First-principles data

With r2SCAN, we obtain for wurtzite beryllium telluride (+1.5% (11-20) biaxial strain, out-of-plane dimension fixed) an average nearest-neighbor distance of 2.467 angstrom, a minimum first-shell coordination distance d_min of Te of 2.467 angstrom and a largest Te–ligand distance in the first coordination shell of 2.495 angstrom.
With r2SCAN, we obtain for PtLa2Ba [R3m] (in the unit cell of BaLa2Co) an average nearest-neighbor distance of 3.190 angstrom and a Pt-site bond length averaged over the 6 nearest neighbours of 2.897 angstrom.
Calculations on ordered BaS0.5Te0.5 [R-3m] (in the unit cell of Pb2STe) with PBEsol yield an average nearest-neighbor distance of 3.033 angstrom and a Ba-site bond length averaged over the 6 nearest neighbours of 3.087 angstrom.
Calculations on IrLa [R-3m] (in the unit cell of LaCo) with r2SCAN yield an average nearest-neighbor distance of 2.684 angstrom and an Ir-site bond length averaged over the 3 nearest neighbours of 2.602 angstrom.
Calculations on PtCoGe2Si2 [R-3m] (in the unit cell of CoNiGe2Si2) with r2SCAN yield an average nearest-neighbor distance of 2.287 angstrom and a Pt-site bond length averaged over the 8 nearest neighbours of 2.463 angstrom.
With HSE06, we obtain for SnSr6GeNF [F-43m] (in the unit cell of Sr6SnPbNF) an average nearest-neighbor distance of 2.780 angstrom and a Ge-site bond length averaged over the 12 nearest neighbours of 3.705 angstrom.
Calculations on Bi2ZnCaBa [Cmc2_1] (+1.5% (001) biaxial strain, out-of-plane dimension fixed) with r2SCAN yield an average nearest-neighbor distance of 3.096 angstrom, a minimum first-shell coordination distance d_min of Ca of 3.255 angstrom and a largest Ca–ligand distance in the first coordination shell of 3.313 angstrom.
Calculations on Bi4YLa3 [Cmmm] (shear strain of +2.25% between the [100] and [001] directions) with r2SCAN yield an average nearest-neighbor distance of 3.235 angstrom, a minimum first-shell coordination distance d_min of La of 3.254 angstrom and a largest La–ligand distance in the first coordination shell of 3.382 angstrom.
With r2SCAN, we obtain for Lu2ScInO [P4/mmm] (on the lattice of Y2ScInO) an average nearest-neighbor distance of 2.499 angstrom and a Lu-site bond length averaged over the 2 nearest neighbours of 2.402 angstrom.
Calculations on Mg2SrS3 [P-3m1] (in the unit cell of CaMg2S3) with r2SCAN yield an average nearest-neighbor distance of 2.638 angstrom and a Sr-site bond length averaged over the 6 nearest neighbours of 2.867 angstrom.
With r2SCAN, we obtain for CdRb2I3Cl [Immm] (in the unit cell of Rb2MgI3Cl) an average nearest-neighbor distance of 3.040 angstrom and a Cd-site bond length averaged over the 2 nearest neighbours of 2.497 angstrom.
Calculations on SnPb2MgS4 [P2/m] (uniaxial strain ∥ [100]: +2.4%, transverse dimensions constant) with r2SCAN yield an average nearest-neighbor distance of 2.830 angstrom, a minimum first-shell coordination distance d_min of Mg of 2.746 angstrom and a largest Mg–ligand distance in the first coordination shell of 2.782 angstrom.
With PBEsol, we obtain for calcium metaantimonate [C2/m] (in the unit cell of CaV2O6) an average nearest-neighbor distance of 1.922 angstrom and a Sb-site bond length averaged over the 5 nearest neighbours of 1.971 angstrom.
With HSE06+D3, we obtain for boron monosulfide [Fmm2] (in the unit cell of BSe) an average nearest-neighbor distance of 1.877 angstrom and a S-site bond length averaged over the 3 nearest neighbours of 2.025 angstrom.
Calculations on Hg6S3Se2Te [P31m] (in the unit cell of Cd6S3Se2Te) with r2SCAN yield an average nearest-neighbor distance of 2.591 angstrom and a Hg-site bond length averaged over the 4 nearest neighbours of 2.634 angstrom.
With r2SCAN, we obtain for TaNb2Co2Mo [Cmmm] (on the lattice of TaNb2W2Mo) an average nearest-neighbor distance of 2.741 angstrom and a Co-site bond length averaged over the 8 nearest neighbours of 2.769 angstrom.
Calculations on Ta2FeZn3 [R-3m] (on the lattice of Zr2FeZn3) with PBEsol yield an average nearest-neighbor distance of 2.682 angstrom and a Ta-site bond length averaged over the 16 nearest neighbours of 3.010 angstrom.
With r2SCAN, we obtain for W2Pd2TiHf [Imm2] (uniaxial strain ∥ [010]: +2.25%, transverse dimensions constant) an average nearest-neighbor distance of 2.702 angstrom, a minimum first-shell coordination distance d_min of Hf of 3.032 angstrom and a largest Hf–ligand distance in the first coordination shell of 3.294 angstrom.
Calculations on NaKS [Pnma] (in the unit cell of KCuS) with r2SCAN yield an average nearest-neighbor distance of 2.695 angstrom and a Na-site bond length averaged over the 2 nearest neighbours of 2.538 angstrom.
With r²SCAN+rVV10, we obtain for PbBr3 [C2/m] (+1.12% shear strain between [100] and [010]) an average nearest-neighbor distance of 2.862 angstrom, a minimum first-shell coordination distance d_min of Pb of 2.980 angstrom and a largest Pb–ligand distance in the first coordination shell of 3.211 angstrom.
With PBEsol, we obtain for CuYTe2O8 [P-1] (in the unit cell of YCuW2O8) an average nearest-neighbor distance of 1.894 angstrom and a Te-site bond length averaged over the 6 nearest neighbours of 1.978 angstrom.
Calculations on HfCl4 [I-42m] (on the lattice of TiCl4) with HSE06+D3 yield an average nearest-neighbor distance of 2.291 angstrom and a Hf-site bond length averaged over the 4 nearest neighbours of 2.291 angstrom.
Calculations on VHf4S6Se4 [P3m1] (in the unit cell of Hf4ZrS6Se4) with r²SCAN+D3(BJ) yield an average nearest-neighbor distance of 2.556 angstrom and a V-site bond length averaged over the 6 nearest neighbours of 2.508 angstrom.
With r2SCAN, we obtain for Mo2BaO4 [I4_1/amd] (in the unit cell of CaMo2O4) an average nearest-neighbor distance of 2.111 angstrom and a Ba-site bond length averaged over the 4 nearest neighbours of 2.361 angstrom.
Calculations on PtSnS4 [P-3m1] (uniaxial strain ∥ [1-100]: +4.5%, transverse dimensions constant) with r²SCAN+D3(BJ) yield an average nearest-neighbor distance of 2.483 angstrom, a minimum first-shell coordination distance d_min of Pt of 2.410 angstrom and a largest Pt–ligand distance in the first coordination shell of 2.444 angstrom.
With HSE06, we obtain for Ba4CaSe5 [R-3m] (on the lattice of Ba4CaTe5) an average nearest-neighbor distance of 3.440 angstrom and a Se-site bond length averaged over the 6 nearest neighbours of 3.458 angstrom.
With r2SCAN, we obtain for YRh2NiB [P4/mmm] (+2% uniaxial strain along [100], other dimensions held) an average nearest-neighbor distance of 2.216 angstrom, a minimum first-shell coordination distance d_min of Y of 2.883 angstrom and a largest Y–ligand distance in the first coordination shell of 2.985 angstrom.
With PBEsol, we obtain for GaSnRbF6 [P1] (remark: doubtful) an average nearest-neighbor distance of 2.036 angstrom, an a-axis lattice constant of 5.325 angstrom and a Ga-site bond length averaged over the 6 nearest neighbours of 1.911 angstrom.
Calculations on ZnCuCa4 [P4/mmm] (in the unit cell of Ca4AuZn) with r2SCAN yield an average nearest-neighbor distance of 3.131 angstrom and a Cu-site bond length averaged over the 8 nearest neighbours of 3.104 angstrom.
With r2SCAN, we obtain for Rb4Br2IClF4 [Amm2] (in the unit cell of Cs4Br2IClF4) an average nearest-neighbor distance of 2.553 angstrom and a Rb-site bond length averaged over the 5 nearest neighbours of 2.993 angstrom.
Calculations on CdMgSSe [Pmm2] (+1.6% (010) biaxial strain, out-of-plane dimension fixed) with r2SCAN yield an average nearest-neighbor distance of 2.541 angstrom, a minimum first-shell coordination distance d_min of Mg of 2.497 angstrom and a largest Mg–ligand distance in the first coordination shell of 2.584 angstrom.
With r2SCAN, we obtain for L12 NiPt3 [Pm-3m] (shear strain of +4.5% between the [110] and [001] directions) an average nearest-neighbor distance of 2.681 angstrom, a minimum first-shell coordination distance d_min of Pt of 2.681 angstrom and a largest Pt–ligand distance in the first coordination shell of 2.768 angstrom.